Relaxed structures from a DFT study of the aqueous cleavage of the Al-O bond of Al(OH)2(H2O)-OSi(OH)3 (a cluster model of a silicate of Al) by HBr; 3 further explicit waters, its parts already together

They can include metastable forms and fragments. Learned potentials proposed many of the starting structures.

The reactants' complex (1 Al, 1 Br, 14 H, 10 O and 1 Si atoms, singlet), relaxed in B3LYP-D4 in a continuum of water:
27
pbc="F F F"
O 2.544 0.163 0.314
Si 1.584 -1.185 0.194
O 1.8 -2.224 1.444
O 2.098 -1.952 -1.181
O 0.101 -0.648 0.09
Al -0.97 0.784 0.172
O -2.075 2.183 0.317
O -2.404 -0.471 0.788
O 0.391 -0.812 -3.165
Br -0.871 -1.909 3.398
O -1.421 0.47 -1.701
O -0.452 1.031 2.094
O 0.58 1.945 -0.337
H 3.502 0.101 0.188
H 1.072 -2.216 2.108
H 2.021 -2.918 -1.223
H -2.166 2.749 -0.461
H -3.217 -0.047 1.11
H 1.037 -1.24 -2.562
H 0.92 -0.219 -3.721
H -0.734 0.012 -2.272
H -2.103 -1.074 1.509
H -1.814 1.186 -2.224
H -0.5 0.206 2.642
H -0.959 1.708 2.571
H 1.453 1.536 -0.125
H 0.585 2.842 0.032
